Computed values

Formula; Symmetry; System; Theory; Remark; Result
As_Se in free-standing monolayer 2H-WSe2; -; -; HSE06; "depends on the cell's size; such values missed their lab check"; "(0/+) level relative to the valence band maximum -0.21 eV; (0/+) level's depth below the conduction band minimum 2.29 eV; (+1/0) charge transition level relative to the vacuum level -5.69 eV; (−/0) level relative to the valence band maximum 0.52 eV; (−/0) level's depth below the conduction band minimum 1.56 eV; (0/-1) charge transition level relative to the vacuum level -4.96 eV"
alpha-quartz SiO2; -; Cu-on-Si substitution (CuSi), net magnetization 3 μB (q = 0), 2 μB (q = -1); DD-r2SCAN; -; "(−/0) level relative to the valence band maximum 3.39 eV; (−/0) level's depth below the conduction band minimum 7.19 eV"
HfZrO4; P21; interstitial Al, an ordered alloy; DD-RSH-CAM; "a lower state may be missing; this method missed its lab check"; "(2+/3+) level relative to the valence band maximum 5.21 eV; (2+/3+) level's depth below the conduction band minimum 1.54 eV; (0/2+) level relative to the valence band maximum 5.51 eV; (0/2+) level's depth below the conduction band minimum 1.24 eV; (−/0) level relative to the valence band maximum 5.59 eV; (−/0) level's depth below the conduction band minimum 1.15 eV"
wurtzite GaN; -; O–Li complex (ON–LiGa), energetically preferred configuration in each charge state; HSE06; not checked against measurements; "(−/0) level relative to the valence band maximum 0.74 eV; pressure coefficient of ε(0/-1) − E_V -9 meV/GPa; rate of change with pressure of E_C − E_T for the (0/-1) level 47 meV/GPa"
β-Si3N4; P6_3/m; N vacancy defect (VN), 3-coordinate N site, mean N–Si bond length 1.73 Å, spin-only moments 0 μB (charge +1) and 1 μB (charge 0); HSE06; -; "(0/+) level relative to the valence band maximum 2.85 eV; (0/+) level's depth below the conduction band minimum 2.92 eV"
4H-SiC; P63mc; P on Si's site next to interstitial H, on the hexagonal site of Si, net spin 1 μB at charge +1 and 0 μB at charge 0, in a metastable form at charge 0; HSE06; one charge is never the lowest (negative U); "(0/+) level relative to the valence band maximum 1.39 eV; (0/+) level's depth below the conduction band minimum 1.75 eV"
YAG (Y3Al5O12); Ia-3d; interstitial Cl atom (Cl_i); HSE06; "a lower state may be missing; the host's gap may be too narrow; the guest may have taken a host atom's site; this method missed its lab check"; "(2+/3+) level relative to the valence band maximum 0.94 eV; (2+/3+) level's depth below the conduction band minimum 5.35 eV; (+/2+) level relative to the valence band maximum 1.48 eV; (+/2+) level's depth below the conduction band minimum 4.81 eV; (−/+) level relative to the valence band maximum 2.87 eV; (−/+) level's depth below the conduction band minimum 3.42 eV"
La dissolved interstitially in amorphous silicon nitride SiN:H with 20% H; -; average of the lowest-energy sites of the cells; HSE06 on r2SCAN geometries; "not checked against measurements; the glass is a bond-switching model; charge or spin leaves the guest in some cells; the guest binds to a flaw of the glass in some cells"; (0/+) level relative to the valence band maximum 3.81 eV
zincite (ZnO); -; interstitial As atom (As_i); DD-RSH-CAM; "a lower state may be missing; the host's gap may be too wide; this method missed its lab check"; "(+/3+) level relative to the valence band maximum 3.11 eV; (+/3+) level's depth below the conduction band minimum 0.83 eV; (0/+) level relative to the valence band maximum 3.14 eV; (0/+) level's depth below the conduction band minimum 0.80 eV"
titanium on the boron site in freestanding monolayer h-BN; -; -; rev-vdW-DF2; such values missed their lab check; "(0/+) level relative to the valence band maximum 1.07 eV; (+1/0) charge transition level relative to the vacuum level -4.90 eV"
bromellite (BeO); -; interstitial F atom (F_i); G0W0@r2SCAN + r2SCAN relaxation energies; "a lower state may be missing; the host's gap may be too narrow; the carriers probably lie mostly on the host's atoms; not converged with the cell's size; not checked against measurements"; (−/+) level relative to the valence band maximum 3.82 eV
zirconium adatom on a free-standing trigonal-prismatic (2H) MoS2 monolayer; -; -; r2SCAN+rVV10 with spin–orbit coupling; "the same atoms are lower as another defect; such values missed their lab check"; "(0/+) level relative to the valence band maximum 0.99 eV; (0/+) level's depth below the conduction band minimum 0.74 eV; (+1/0) charge transition level relative to the vacuum level -5.13 eV; (−/0) level relative to the valence band maximum 2.04 eV; (−/0) level's depth below the conduction band minimum -0.31 eV; (0/-1) charge transition level relative to the vacuum level -4.08 eV"
Pb atom dissolved interstitially in amorphous Al2O3; -; average of the lowest-energy sites of the cells; PBEsol on r2SCAN geometries; "not checked against measurements; a learned potential made the glass; this method may prefer other sites; inside a band"; (2+/4+) level relative to the valence band maximum -0.54 eV
3R-InSe; -; interstitial Ru atom (Ru_i); G0W0@r2SCAN + r2SCAN+rVV10 relaxation energies; "a lower state may be missing; less sure for a partly filled d or f shell; a charge may not be stable; not converged with the cell's size; not checked against measurements"; (−/0) level relative to the valence band maximum 1.41 eV
polar orthorhombic ZrO2; -; Cr-on-Zr substitution (CrZr); DD-RSH-CAM; "less sure for a partly filled d or f shell; this method missed its lab check"; "(2−/−) level relative to the valence band maximum 4.67 eV; (2−/−) level's depth below the conduction band minimum 1.80 eV"
intralayer Li interstitial in free-standing monolayer 2H-MoSe2; -; -; r2SCAN+rVV10 with spin–orbit coupling; "the same atoms are lower as another defect; such values missed their lab check"; "(−/0) level relative to the valence band maximum 1.23 eV; (−/0) level's depth below the conduction band minimum 0.24 eV; (0/-1) charge transition level relative to the vacuum level -4.25 eV; (2−/−) level relative to the valence band maximum 2.02 eV; (2−/−) level's depth below the conduction band minimum -0.56 eV; (-1/-2) charge transition level relative to the vacuum level -3.46 eV"